According to r2SCAN+rVV10, ordered Y3PtTe1.5S0.5 [C2/m] (remark: metallic, and in good metals electrons carry most of the heat) has a bulk over shear modulus of 2.11, a longitudinal sound speed of 4.08 km/s, a transverse sound speed of 2.20 km/s, a mean sound speed of 2.45 km/s, a Debye temperature of 245 K and a minimum lattice thermal conductivity of 0.53 W/(m K).
At the r²SCAN level, Au3Tm [Pmmn] (remark: metallic, and in good metals electrons carry most of the heat) shows a bulk over shear modulus of 3.57, a longitudinal sound speed of 3.20 km/s, a transverse sound speed of 1.44 km/s, a mean sound speed of 1.63 km/s, a Debye temperature of 181 K and a minimum lattice thermal conductivity of 0.47 W/(m K).